Simulation summary

The band of the Si-H stretch of SiH bonded to three Si (one mode per cell) at the reacting site before the step Si-H* + AlMe3 → Si-AlMe2* + CH4 on H-terminated Si(100)-(2×1) (one H per dimer atom) (cell covering 1.2 square nanometres) was studied in r2SCAN+rVV10, where its ν̃_harm equals 2156 cm^-1, its anharmonic wavenumber ν̃_anh (Morse approximation) equals 2075 cm^-1 and its harmonic wavenumber after deuteration (H → D) equals 1551 cm^-1.